Crystal, Space group, Method, Reflectivity (450 nm) [%], Reflectivity (550 nm) [%], Reflectivity (633 nm) [%], Reflectivity (650 nm) [%]
Mg2Ni21P6, Fm-3m, r2SCAN meta-GGA, 45, 48, 59, 60